DFT results

Task: estimate the r²SCAN+rVV10 result for tetragonal ZrSiTe (zirconium silicon telluride) (space group #129) (remark: doubtful: it relaxed to a cell whose proportions differ from the given one's by over 8%).
Answer: lowest optical phonon at the zone centre (negative if imaginary) 72.12 cm⁻¹